HSE06 on r²SCAN+rVV10 geometries predicts that the 180° domain wall on (010) in polar orthorhombic (Pca21) Zr0.964Si0.036O2 (with the tetragonal pattern reversed and the polar layers in register, which is locally Pbca, one random arrangement of 168 sites) (remark: not checked against measurements; a lower form on the path isn't counted) has a σDW of 26 mJ/m².